| Formula | Space group | Theory | Speed of sound (longitudinal, polycrystalline) [km/s] | Transverse acoustic velocity v<sub>T</sub> in polycrystalline form [km/s] | Debye temperature from elastic wave velocities [K] |
|---|---|---|---|---|---|
| Sn<sub>2</sub>GeSi<sub>9</sub> | Cm | GGA-PBEsol | 6.485 | 3.820 | 447.4 |